## Cu2Ga2SeS3 [C2]
r2SCAN, without spin-orbit coupling, over all directions results
CBM effective mass: 0.17 mₑ

## orthorhombic BeN2Si
HSE06 with spin-orbit coupling where it matters, over all directions results
CBM effective mass: 0.46 mₑ

## BeO2Zn [Pna21]
r2SCAN+rVV10 results
CBM effective mass: 0.40 mₑ

## MoO6Sr3 [R-3]
r2SCAN+rVV10 results
CBM effective mass: 1.92 mₑ

## ordered CdTe0.25Se0.75 [Pmm2]
r2SCAN+rVV10, without spin-orbit coupling, over all directions results
CBM effective mass: 0.10 mₑ

## AlGaO6Te [P42nm]
r2SCAN+rVV10 results
CBM effective mass: 0.36 mₑ

## Zn3MoN4 [Pmn21]
HSE06 with spin-orbit coupling where it matters, over all directions results
CBM effective mass: 2.04 mₑ

## ordered Mg0.75Hg0.25S [P-43m]
r2SCAN meta-GGA results
CBM effective mass: 0.24 mₑ